| Formula | System | Theory | Remark | Result |
|---|---|---|---|---|
| CsCl-type RuAl(110) roughened by a half-monolayer strip of its own atoms between two straight steps | steps about 12.7 Å apart, 76 Å² surface cell | r2SCAN | not checked against measurements | fraction of reflected electrons that keep their in-plane wavevector 0.38; fraction of electrons reflected into another band 0.34 |
| amorphous Si3N4 with 4.3 NH2 and 4.3 NH per nm², carrying the product of Ru(tmm)(CO)3 → Ru(tmm)(CO)2* + CO | reaction Ru(tmm)(CO)2* + H2 → Ru(tmm)(CO)2(H2) (which leaves the surface), slab cell with a surface area of 1.16 nm² | r²SCAN+rVV10 | one patch of a glass that a learned potential made; the slab has a lower form | Ru-H distance at the transition state (a bond that the reaction forms) 2.48 Å; Ru-N distance at the transition state (a bond that the reaction breaks) 3.01 Å; lower bound on the transition state's imaginary frequency 70 cm-1; zero-point correction to the transition-state energy (relative to the separated reactants) 0.03 eV |